DFT results

amorphous InGaZnO4 generated with a cooling rate of 3 K/ps, O atom (neighbours Ga at 1.89 Å (which has 5 O), In at 2.17 Å (6 O), In at 2.24 Å (6 O), In at 2.36 Å (6 O)), defect-free, quenched sample 4, 1 eV broadening, energy scale calibrated to ZnO's measured peak
functional: LAK with a full core hole on r2SCAN geometries
remark: such values missed their lab check; a learned potential made the glass
oxygen K-edge XAS onset (0.25 Mb cross-section threshold): 532.05 eV
O K-edge XAS centroid (528–548 eV): 538.27 eV
E_peak (O K-edge XAS, peak 1 of 3): 533.5 eV
O K-edge XAS peak position (peak 2 of 3): 537.5 eV
oxygen K-edge NEXAFS peak position (3rd peak out of 3): 538.7 eV